Simulation summary

Within DFT-PBEsol, Al$_2$CoRh [P4/mmm] is found to have an electronic DOS in a window of about ±0.2 eV centered on the Fermi energy of 0.359 states/eV per atom, an avg. Fermi velocity v$_F$ of 3.559 10⁵ m/s, a spin polarization P close to the Fermi level of 23.28 % and a maximum local spin moment of 0.280 Bohr magnetons. AgCo$_2$Cu [P$\bar{6}$m2] was studied in DFT-r2SCAN, where its electronic DOS in a window of about ±0.2 eV centered on the Fermi energy equals 0.494 states/eV per atom, its avg. Fermi velocity v$_F$ equals 5.477 10⁵ m/s, its spin polarization P close to the Fermi level equals -44.79 % and its maximum local spin moment equals 1.958 Bohr magnetons. CuIn$_5$Ni$_4$ [P4/m] was studied in SevenNet-0 (machine-learned potential) (remark: without LO-TO splitting), where its highest optical phonon frequency at Γ equals 191 cm⁻¹. GeSi$_3$TaTi$_3$ [Pmm2] was studied in DFT-PBEsol, where its a equals 3.576 Å, its lattice parameter b equals 4.421 Å, its c-axis length equals 7.512 Å, its density equals 6.732 g cm⁻³, its mean nearest-neighbour (NN) spacing equals 2.575 Å and its smallest first-neighbour distance of silicon equals 2.551 Å. NbCrSe2 [P-6m2] (+2% biaxial strain in the (10-10) plane) was studied in DFT-PBEsol (remark: not the ground state), where its spin polarization P close to the Fermi level equals 36.80 % and its direction-averaged in-plane stress σ$_{ip}$ (positive for tension) equals 4.239 GPa. Within DFT-HSE06, a two-dimensional crystal of titanium(IV) sulfide (on the lattice of SnS2) is found to have an E$_{vac}$ − E$_{VBM}$ of 6.9 eV. antimony triiodide [P6$_3$] (-3.6% uniaxial strain along [11-20]) was studied in HSE06@PBE, where its calculated smallest valence-to-conduction band gap at the same k-point equals 2.436 eV. Experimentally, unstrained SbI3 (R-3) has a band gap of 2.3 eV. indium monosulfide [P6$_3$/mmc] was studied in PBE+D3(BJ), where its C$_{33}$ equals 38.91 GPa, its C$_{44}$ equals 9.97 GPa and its isotropic Poisson ratio (VRH) equals 0.276.